{"formula": "ZrPd2In", "sg": "P4/mmm", "case": "(110) surface, 9.6 Å film", "xc": "LDA (VWN)", "remark": "doubtful: it includes the strain energy of another functional's geometry", "surface energy [J/m²]": 1.27}
{"formula": "LiInSe2 (lithium indium diselenide)", "sg": "R-3m", "case": "(10-10) facet, 11.2 Å film", "xc": "DFT (r2SCAN)", "surface energy [J/m²]": 0.85}
{"formula": "Ga3NPAs", "sg": "Imm2", "case": "(010) facet, 3.7 Å film", "xc": "SevenNet-0 (machine-learned potential)", "surface energy [J/m²]": 0.40}
{"formula": "MgAgP", "sg": "F-43m", "case": "(110) facet, 4.3 Å film", "xc": "PET-OMat-S (machine-learned potential)", "surface energy [J/m²]": 0.58}
{"formula": "CaMg2S3", "sg": "Immm", "case": "(010) facet, 10.8 Å film", "xc": "HISS", "remark": "doubtful: it includes the strain energy of another functional's geometry", "surface energy [J/m²]": 0.41}
{"formula": "Ag2CdSiS2Se2", "sg": "Fmm2", "case": "(110) surface, 14.1 Å film", "xc": "hybrid DFT (HSE06)", "surface energy [J/m²]": 0.55}
{"formula": "Ti2PdZn", "sg": "I4/mmm", "case": "(100) facet, 5.8 Å film", "xc": "DFT (r2SCAN)", "surface energy [J/m²]": 1.75}
{"formula": "InGaAl2P2Sb2", "sg": "Cm", "case": "(010) surface, 4.1 Å film", "xc": "PBEsol+D3(BJ)", "remark": "doubtful: it includes the strain energy of another functional's geometry", "surface energy [J/m²]": 0.70}
{"formula": "NbMoCo4", "sg": "P-3m1", "case": "(10-10) facet, 12.1 Å film", "xc": "DFT (r2SCAN)", "remark": "doubtful: it includes the strain energy of another functional's geometry", "surface energy [J/m²]": 2.79}
{"formula": "rock-salt neptunium monosulfide", "case": "(001) facet, 5.4 Å film", "xc": "PBEsol+SOC", "surface energy [J/m²]": 1.15}
{"formula": "LaZnSi", "sg": "I-4m2", "case": "(100) facet, 6.3 Å film", "xc": "MACE-MPA-0 (machine-learned potential)", "surface energy [J/m²]": 1.11}
{"formula": "MgTiN2", "sg": "R-3m", "case": "(11-20) facet, 10.5 Å film", "xc": "hybrid DFT (HSE06)", "surface energy [J/m²]": 2.60}